Simulation summary

At the r2SCAN+rVV10 level, gallium atom replacing selenium in a free-standing 2H-MoSe<sub>2</sub> monolayer (remark: not checked against measurements) shows a q = 0 formation energy w.r.t. solid Ga and solid Se of 3.19 eV.
At the r2SCAN+rVV10 level, the band of the N-H stretch of weakly hydrogen-bonded NH bonded to three Al (2 modes per cell) at the reacting site before the step N-H* + SiMe3(NMe2) → N-SiMe3* + HNMe2 on AlN(10-10) fully covered with Al–NH<sub>2</sub> and N–H groups (one adsorbate per top-layer Al or N) (0.9 nm² cell) shows a mean length of the bonds involved in the stretch of 1.029 angstrom, a Cartesian interatomic force constant along the bond of 36.1 eV/Å² and a H···N hydrogen-bond length of 2.24 angstrom.
According to RPBE//rev-vdW-DF2, cleavage of hydrogen from surface-bound C<sub>2</sub>H<sub>6</sub>, with C<sub>2</sub>H<sub>5</sub> and H both staying adsorbed, on NiSi<sub>2</sub>(111) terminated by silicon (remark: not checked against measurements) has a Δ<sub>r</sub>E for separately adsorbed species of -0.17 eV.
At the transition-state theory on rev-vdW-DF2//r2SCAN+rVV10 level, the reaction RuO4 → RuO4* (in which the surface's Si-N bond parts) at a full inhibitor layer of CF3COOH (bound by CF3COOH + NH2* → C2O2F3* + NH3; 3.4 per nm²) on amorphous Si3N4 with 4.3 NH2 and 4.3 NH per nm² (1.16 nm² cell, gas at 10 Pa) (remark: not checked against measurements; from a constrained structure, not a true saddle; its edge-sharing tetrahedra may be unusually reactive; one patch of a glass that a learned potential made; the slab has a lower form; with estimated vibrations) shows an activation energy for reaction out of the adsorbed state from the Arrhenius equation at 250 °C of 3.63 eV, a log10 of the rate constant from the adsorbed state in s⁻¹ at 250 °C of -22.7 and a log10 of the reactive sticking coefficient at 250 °C of -35.4.